{"compound": "ordered Ga0.625Al0.375As0.875Sb0.125", "space_group": "Pm", "method": "r2SCAN meta-GGA", "lattice parameter a [angstrom]": 7.016, "b [angstrom]": 4.055, "c-axis length [angstrom]": 13.44}
{"compound": "half-Heusler ErAuSn", "space_group": "F-43m", "system": "(110)-oriented surface, 4.7 Å thick", "method": "PET-OMat-S (machine-learned potential)", "γ_surf [J m⁻²]": 1.03}
{"compound": "Mn2FeAs", "space_group": "F-43m", "method": "DFT (PBEsol)", "lattice parameter a [angstrom]": 5.632}
{"compound": "NaLi2InF6", "space_group": "R3", "system": "neutral Li vacancy (site 2 of 2), 40-atom cell, from the pure elements", "method": "AM05", "remark": "doubtful: it includes the strain energy of another functional's geometry", "ΔEf [eV]": 7.03}
{"compound": "Ba3ScO", "space_group": "Pm-3m", "method": "HSE12s", "calculated band gap [eV]": 0.00}
{"compound": "ordered W0.5Mo0.5", "space_group": "Cmme", "system": "(010)-oriented surface, 6.7 Å thick", "method": "optB88-vdW", "mean density of states in a window of roughly ±0.2 eV centred on EF [states/eV per atom]": 0.982}
{"compound": "SrMg2ScAu4", "space_group": "R-3m", "system": "neutral V_{Mg}, supercell of 32 atoms", "method": "r2SCAN meta-GGA", "average outward relaxation of the first-neighbor shell around the defect [angstrom]": 0.050, "greatest distance moved by any host atom [angstrom]": 0.449}
{"compound": "ordered Rb0.5Na2.5As", "space_group": "Immm", "method": "r2SCAN meta-GGA", "remark": "doubtful: the gap is so narrow that the bands may be inverted", "reciprocal of the direction-averaged inverse hole effective mass [m0]": 0.187}